1. diamond cubic Si in Fd-3m, Zn on Si's site next to Zn on Si's site, charge 0, spin 1, about D3d symmetry, nucleus: Si with 4 Si at 2.36 Å, 4.42 Å from the atom with the most spin, mean of 6 alike: HSE (remark: the ground state is unsure; probably depends on the cell's size; the isotropic part lacks core polarization) isotropic ²⁹Si hyperfine coupling a 0.82 MHz, axial ²⁹Si hyperfine coupling b (A∥ = a + 2b) -0.22 MHz
2. beta-silicon nitride in P6₃/m, hexagonal, Ptᵢ center, charge +1, spin 1/2, about Ci symmetry, nucleus: Si with 4 N at 1.71 to 1.77 Å, 2.84 Å from the atom with the most spin, mean of 2 alike: HSE (remark: the isotropic part lacks core polarization) isotropic ²⁹Si hyperfine coupling a -1.16 MHz, axial ²⁹Si hyperfine coupling b (A∥ = a + 2b) -0.56 MHz
3. 4H-silicon carbide, Oᵢ–Fᵢ, 4H polytype, charge 0, spin 1/2, about Cs symmetry, nucleus: Si with 1 O at 1.76 Å and 4 C at 1.83 to 2.22 Å, 2.22 Å from the atom with the most spin: HSE (remark: this charge is never the stable one; the isotropic part lacks core polarization) isotropic ²⁹Si hyperfine coupling a 23.5 MHz, axial ²⁹Si hyperfine coupling b (A∥ = a + 2b) -1.83 MHz